DFT results

## mercury zinc sulfide (HgZn₂S₃), (112̄0)-oriented film, around 8 Å in thickness, indices relative to the ordered structure's axes, outermost S exchanged for Te
LDA results
EA: 4.0 eV

## copper bismuth sulfide (CuBiS₂) in R3̄m, (101̄0) facet, t_film = 10.8 Å
PET-OMat-S+D3(BJ) (machine-learned potential) results
surface energy per unit area: 0.5 J m-2

## SrPbTeO6 in P312, neutral Pb interstitial, 27-atom cell
HSE06 results
calculated largest gap near EF: 2.416 eV
calculated energy of the lowest unoccupied state relative to the highest occupied state: 2.416 eV

## titanium molybdenum selenide (TiMoSe₄) in C2/m, ultrathin sheet, 1 ML
rVV10 results
enthalpy of formation: -0.6 eV per atom

## niobium molybdenum vanadium sulfide (Nb₂MoVS₈) in Pmm2, As at the S position (As(S)) (next to 1 Mo and 2 Nb), 6.25% As doping
rVV10 results
density of states within about 0.4 eV of the Fermi energy: 0.550 states/eV per atom
degree of spin polarisation around EF: -13.11 %
net spin magnetisation per cell: 3.367 Bohr magnetons
maximum local spin moment: 0.972 Bohr magnetons

## silver zinc manganese sulfide (AgZn₂MnS₄) in I4̄2m, Se at the S position (SeS), substituted fraction x = 1/16
PBEsol results
lattice constant a: 5.350 Å
unit-cell edge length c: 11.15 Å
average distance from the dopant site to its 4 nearest neighbors: 2.466 Å
relative change in volume per atom: 0.905 %

## ZrPt6Ag in P4/mmm, neutral Pt-on-Ag antisite, 32-atom cell
BEEF-vdW results
density of states within about 0.4 eV of the Fermi energy: 0.856 states/eV per atom

## Ru2FeAl in R-3m
rev-vdW-DF2 results
density of states within about 0.4 eV of the Fermi energy: 0.760 states/eV per atom
maximum local spin moment: 2.651 Bohr magnetons